Calculated properties

We ran DFT-PBEsol on low-temperature orthorhombic NaCN (Pmmn) and found that its volume per atom is 16 Å³ per atom. When AgNaSn2Cl6 (R3) is calculated with WC, the lowest optical-branch frequency at the BZ center (negative for an imaginary mode) is 43.54 cm⁻¹. When Hg₃S₂Te (P6₃mc) is calculated with DFT (LDA) (remark: doubtful: it includes the strain energy of another functional's geometry), the heat of formation is -0.2 eV/atom. When AgScBaS₂Se (Cmcm) is calculated with DFT-PBEsol, the conduction-band effective mass is 0.91 mₑ.